Computed values

an isolated pair of neutral Na and K atoms, lowest electronic state found, spin-unrestricted | scalar-relativistic PBE0 (remark: unlike r2SCAN's) | twice the total spin projection (2S_z) at 0.7 Å 0.00
single gas-phase pair of neutral Ca and Xe atoms, lowest electronic state found, unrestricted calculation | scalar-relativistic r2SCAN | twice the total spin projection (2S_z) at 0.25 Å 2 | twice the total spin projection (2S_z) at 0.35 Å 2 | twice the total spin projection (2S_z) at 0.4 Å 2 | twice the total spin projection (2S_z) at 0.45 Å 0.00 | twice the total spin projection (2S_z) at 0.5 Å 0.00 | twice the total spin projection (2S_z) at 0.6 Å 0.00
single gas-phase pair of neutral V and Te atoms, lowest electronic state found, unrestricted calculation | scalar-relativistic Hartree-Fock (remark: unlike r2SCAN's) | twice the total spin projection (2S_z) at 1 Å 3 | twice the total spin projection (2S_z) at 1.5 Å 5 | twice the total spin projection (2S_z) at 1.6 Å 5
single gas-phase pair of neutral Mg and W atoms, lowest electronic state found, unrestricted calculation | scalar-relativistic PBE0 (remark: unlike r2SCAN's) | twice the total spin projection (2S_z) at 0.5 Å 2
single gas-phase pair of neutral Sc and Cs atoms, lowest electronic state found, unrestricted calculation | scalar-relativistic Hartree-Fock (remark: unlike r2SCAN's) | twice the total spin projection (2S_z) at 0.35 Å 4 | twice the total spin projection (2S_z) at 1.5 Å 4
single gas-phase pair of neutral S and Kr atoms, lowest electronic state found, unrestricted calculation | scalar-relativistic r2SCAN | twice the total spin projection (2S_z) at 1.1 Å 0.00 | twice the total spin projection (2S_z) at 1.2 Å 0.00 | twice the total spin projection (2S_z) at 1.3 Å 0.00 | twice the total spin projection (2S_z) at 1.4 Å 0.00 | twice the total spin projection (2S_z) at 1.5 Å 0.00 | twice the total spin projection (2S_z) at 1.6 Å 0.00
single gas-phase pair of neutral Be and Ti atoms, lowest electronic state found, unrestricted calculation | scalar-relativistic ωB97M-V (remark: unlike r2SCAN's) | twice the total spin projection (2S_z) at 0.2 Å 0.00 | twice the total spin projection (2S_z) at 0.25 Å 0.00 | twice the total spin projection (2S_z) at 1.5 Å 0.00
single gas-phase pair of neutral S and Ir atoms, lowest electronic state found, unrestricted calculation | scalar-relativistic ωB97M-V (remark: unlike r2SCAN's) | twice the total spin projection (2S_z) at 1.8 Å 1
single gas-phase pair of neutral Cu and Tc atoms, lowest electronic state found, unrestricted calculation | scalar-relativistic PBE0 (remark: unlike r2SCAN's) | twice the total spin projection (2S_z) at 2.2 Å 4
single gas-phase pair of neutral Ca and Re atoms, lowest electronic state found, unrestricted calculation | scalar-relativistic r2SCAN | twice the total spin projection (2S_z) at 1.3 Å 1 | twice the total spin projection (2S_z) at 1.4 Å 1 | twice the total spin projection (2S_z) at 1.5 Å 1 | twice the total spin projection (2S_z) at 1.6 Å 1 | twice the total spin projection (2S_z) at 1.8 Å 3 | twice the total spin projection (2S_z) at 2 Å 3
single gas-phase pair of neutral Mg and Tl atoms, lowest electronic state found, unrestricted calculation | scalar-relativistic r2SCAN | twice the total spin projection (2S_z) at 2 Å 1 | twice the total spin projection (2S_z) at 2.2 Å 1 | twice the total spin projection (2S_z) at 2.4 Å 1 | twice the total spin projection (2S_z) at 2.6 Å 1 | twice the total spin projection (2S_z) at 2.8 Å 1
isolated neutral In–In diatomic system, lowest electronic state found, unrestricted calculation | scalar-relativistic Hartree-Fock (remark: unlike r2SCAN's) | twice the total spin projection (2S_z) at 0.5 Å 2
single gas-phase pair of neutral Ne and Zr atoms, lowest electronic state found, unrestricted calculation | scalar-relativistic r2SCAN | twice the total spin projection (2S_z) at 0.2 Å 0.00 | twice the total spin projection (2S_z) at 0.25 Å 0.00 | twice the total spin projection (2S_z) at 0.3 Å 0.00 | twice the total spin projection (2S_z) at 0.35 Å 0.00 | twice the total spin projection (2S_z) at 0.4 Å 0.00 | twice the total spin projection (2S_z) at 0.45 Å 0.00
single gas-phase pair of neutral C and Fe atoms, lowest electronic state found, unrestricted calculation | scalar-relativistic MP2 (remark: unlike r2SCAN's) | twice the total spin projection (2S_z) at 1.2 Å 0.00 | twice the total spin projection (2S_z) at 1.4 Å 0.00
single gas-phase pair of neutral H and Lu atoms, lowest electronic state found, unrestricted calculation | scalar-relativistic PBE0 (remark: unlike r2SCAN's) | twice the total spin projection (2S_z) at 0.5 Å 0.00
single gas-phase pair of neutral Ca and Sb atoms, lowest electronic state found, unrestricted calculation | scalar-relativistic r2SCAN | twice the total spin projection (2S_z) at 0.3 Å 1 | twice the total spin projection (2S_z) at 0.35 Å 3 | twice the total spin projection (2S_z) at 0.4 Å 3 | twice the total spin projection (2S_z) at 0.45 Å 1 | twice the total spin projection (2S_z) at 0.5 Å 3 | twice the total spin projection (2S_z) at 0.6 Å 3
single gas-phase pair of neutral Mg and Ba atoms, lowest electronic state found, unrestricted calculation | scalar-relativistic MP2 (remark: unlike r2SCAN's) | twice the total spin projection (2S_z) at 0.8 Å 2 | twice the total spin projection (2S_z) at 1 Å 2 | twice the total spin projection (2S_z) at 3 Å 0.00
an isolated pair of neutral Fe and W atoms, lowest electronic state found, spin-unrestricted | scalar-relativistic MP2 (remark: unlike r2SCAN's) | twice the total spin projection (2S_z) at 1.6 Å 0.00 | twice the total spin projection (2S_z) at 1.8 Å 4
single gas-phase pair of neutral Sr and Zr atoms, lowest electronic state found, unrestricted calculation | scalar-relativistic MP2 (remark: unlike r2SCAN's) | twice the total spin projection (2S_z) at 1.2 Å 4 | twice the total spin projection (2S_z) at 1.8 Å 0.00 | twice the total spin projection (2S_z) at 2 Å 0.00 | twice the total spin projection (2S_z) at 2.2 Å 0.00
single gas-phase pair of neutral S and I atoms, lowest electronic state found, unrestricted calculation | scalar-relativistic MP2 (remark: unlike r2SCAN's) | twice the total spin projection (2S_z) at 0.9 Å 1
single gas-phase pair of neutral Cd and Sb atoms, lowest electronic state found, unrestricted calculation | scalar-relativistic LDA (remark: unlike r2SCAN's) | twice the total spin projection (2S_z) at 0.35 Å 1 | twice the total spin projection (2S_z) at 0.45 Å 1
single gas-phase pair of neutral N and Cs atoms, lowest electronic state found, unrestricted calculation | scalar-relativistic r2SCAN (remark: spin-contaminated, so the true ground state's may differ) | twice the total spin projection (2S_z) at 0.6 Å 0.00
single gas-phase pair of neutral Si and Au atoms, lowest electronic state found, unrestricted calculation | scalar-relativistic r2SCAN | twice the total spin projection (2S_z) at 0.25 Å 1 | twice the total spin projection (2S_z) at 0.3 Å 1 | twice the total spin projection (2S_z) at 0.35 Å 1 | twice the total spin projection (2S_z) at 0.4 Å 1 | twice the total spin projection (2S_z) at 0.45 Å 1 | twice the total spin projection (2S_z) at 0.5 Å 1
an isolated pair of neutral C and Kr atoms, lowest electronic state found, spin-unrestricted | scalar-relativistic CCSD(T) (remark: unlike r2SCAN's) | twice the total spin projection (2S_z) at 0.3 Å 0.00 | twice the total spin projection (2S_z) at 0.4 Å 2 | twice the total spin projection (2S_z) at 0.5 Å 0.00